Computed values

Within r2SCAN molecular dynamics, the B knock-on in boron nitride [#216] (single 39.1 eV recoil event, 4 N nearest neighbours, 184-atom supercell at 0 K, initial velocity ~3° from [111] and 3° from the vector to one of those neighbours, aimed to miss the N atom 1.6 Å ahead by 0.1 Å) is found to have a t(E$_{pot}$,max) of 36.9 fs, a recoil atom displacement at peak potential energy of 0.67 Å, a shortest B-B interatomic distance in the supercell during the trajectory of 1.90 Å, a closest approach between any boron atom and any nitrogen atom in the cell of 0.86 Å and a shortest N-N interatomic distance in the supercell during the trajectory of 1.23 Å.
The Al knock-on in aluminium arsenide [#216] (E$_{PKA}$ = 11.9 eV, one run, T = 0 K, 144 atoms, CN = 4 (As), initial velocity ≈3° off [110] and 38° off the PKA→bonded neighbor vector, impact parameter b = 0.2 Å to Al 4.0 Å ahead) was studied in r2SCAN molecular dynamics, where its t(E$_{pot}$,max) equals 140.0 fs, its recoil atom displacement at peak potential energy equals 4.65 Å, its shortest Al-Al interatomic distance in the supercell during the trajectory equals 2.42 Å, its closest approach between any aluminum atom and any arsenic atom in the cell equals 1.86 Å and its shortest As-As interatomic distance in the supercell during the trajectory equals 2.99 Å.